Li<sub>2</sub>AuAsS<sub>4</sub> (No. 111) by GGA-PBEsol (remark: doubtful: the gap is so narrow that the bands may be inverted) -> hole mass (harmonic mean over directions) 0.659 m_e
Pb2HfTiO6 (I4mm), at 5 GPa by rev-vdW-DF2 -> hole mass (harmonic mean over directions) 0.448 m_e